Computed values

Calculations on a calcium dopant on an aluminum site next to a zirconium dopant on an aluminum site in aluminium nitride (charge +1, spin 1/2, about C1 symmetry, nucleus: N with 4 Al at 1.85 to 1.91 Å, 2.78 Å from the atom with the most spin) with r²SCAN on HSE06 geometries yield a CQ(¹⁴N) of 0.09 MHz and an atomic spin population (Voronoi partitioning) of 0.057 electrons.